Simulation summary

| crystal | space group | case | functional | remark | surface formation energy [J/m2] | expt. |
|---|---|---|---|---|---|---|
| CdIn4As4Se | R3m | (11-20)-oriented surface, d_slab = 6.5 Å | SOGGA | - | 0.5 | - |
| Hf2N2Se | Immm | (100)-oriented surface, d_slab = 7.1 Å | MS2 | doubtful: it includes the strain energy of another functional's geometry | 1.5 | - |
| Rh3GeBi2 | Cmc21 | (010)-oriented surface, d_slab = 10.1 Å | optB88-vdW | doubtful: it includes the strain energy of another functional's geometry | 1.0 | - |
| Ti4Mo3 | C2/m | (100)-oriented surface, d_slab = 9.5 Å | LDA | doubtful: it includes the strain energy of another functional's geometry | 2.8 | - |
| CaYRh4Sn2 | P-6m2 | (11-20) surface, 4.4 Å film | r²SCAN+SOC | doubtful: it includes the strain energy of another functional's geometry | 1.3 | - |
| ZnTe | P42/mnm | (100)-oriented surface, d_slab = 11.1 Å | HSE06 | - | 0.2 | ZnTe (F-43m): surface energy 0.56 J/m² ((110) face, fracture energy, fracture experiments) |
| AgSb3 | R-3m | (10-10)-oriented surface, d_slab = 12.1 Å | HSE06 | doubtful: it includes the strain energy of another functional's geometry | 0.3 | - |
| Nb5IrRh4 | P4/mmm | (110) surface, 6.0 Å film | SevenNet-0 (machine-learned potential) | - | 1.9 | - |
| SrIr2Si2 | I4/mmm | (100)-oriented surface, d_slab = 8.2 Å | LDA | doubtful: it includes the strain energy of another functional's geometry | 1.8 | - |
| Ta2CN | P-6m2 | (11-20) surface, 4.5 Å film | optB88-vdW | doubtful: it includes the strain energy of another functional's geometry | 3.2 | - |
| MgFeIr2 | Fm-3m | (110)-oriented surface, d_slab = 4.3 Å | SevenNet-0 (machine-learned potential) | - | 1.3 | - |
| MgHg3SeTe3 | R3m | (11-20)-oriented surface, d_slab = 9.1 Å | PBEsol | - | 0.2 | - |
| ZnBr2 | I-42d | (110)-oriented surface, d_slab = 8.2 Å | r2SCAN | - | 0.2 | - |
| YAlC | Cmcm | (110)-oriented surface, d_slab = 9.7 Å | r2SCAN | - | 2.2 | - |
| Zr3TiN4 | I4/mmm | (100)-oriented surface, d_slab = 11.2 Å | MACE-MPA-0 (machine-learned potential) | - | 1.4 | - |
| Hf3Al2 | P42/mnm | (100) surface, 11.2 Å film | r²SCAN+SOC | doubtful: it includes the strain energy of another functional's geometry | 2.2 | - |
| In3As2Sb | Cmc21 | (110)-oriented surface, d_slab = 8.6 Å | LDA | doubtful: it includes the strain energy of another functional's geometry | 0.5 | - |
| RhPt5 | Cmmm | (100)-oriented surface, d_slab = 9.7 Å | HSE12 | doubtful: it includes the strain energy of another functional's geometry | 2.1 | - |
| K4BeP2 | R-3m | (11-20)-oriented surface, d_slab = 8.3 Å | r2SCAN | - | 0.4 | - |
| CaPt2GaSn | P4/nmm | (101)-oriented surface, d_slab = 7.9 Å | rVV10 | doubtful: it includes the strain energy of another functional's geometry | 0.9 | - |
| FePdAl2 | P4/mmm | (110)-oriented surface, d_slab = 8.3 Å | r2SCAN | doubtful: it includes the strain energy of another functional's geometry | 1.9 | - |
| NaBeP | P-6m2 | (11-20) surface, 9.1 Å film | r2SCAN | - | 1.0 | - |
| Mg2PdAl | P63/mmc | (0001)-oriented surface, d_slab = 4.3 Å | PET-MAD-S 1.6 (machine-learned potential) | - | 0.9 | - |
| Fr4RbBr5 | Immm | (010)-oriented surface, d_slab = 10.9 Å | HSE06 | - | 0.1 | - |
| Y3RhPd2In2Sn | Amm2 | (010)-oriented surface, d_slab = 6.6 Å | PBEsol | - | 1.5 | - |
| Sr2CoReO6 | P21/c | (010)-oriented surface, d_slab = 11.0 Å | r²SCAN+rVV10 | not the ground state; doubtful: it includes the strain energy of another functional's geometry | 1.5 | - |
| LaRhP | I41md | (110)-oriented surface, d_slab = 4.3 Å | PBEsol | - | 1.2 | - |
| ZrSnS4 | Imma | (110)-oriented surface, d_slab = 10.3 Å | PBEsol | - | 0.4 | - |
| Cs2PoI6 | Fm-3m | (111)-oriented surface, d_slab = 6.8 Å | r2SCAN | - | 0.1 | - |
| Pd3Au | I4/mmm | (100) surface, 7.9 Å film | MACE-MPA-0 (machine-learned potential) | - | 1.4 | - |
| RhCo2Pt | I-4m2 | (100)-oriented surface, d_slab = 5.5 Å | r²SCAN+rVV10 | - | 2.6 | - |
| CuSnSbSe3 | P21/m | (100)-oriented surface, d_slab = 8.1 Å | SevenNet-l3i5 (machine-learned potential) | - | 0.1 | - |